Calculated properties

At the PBEsol level, the (100) surface plane of LaRhGa (space group P4/nmm) (8.6 Å film) shows a N(E) within ~0.2 eV of E_F of 0.729 states/eV per atom.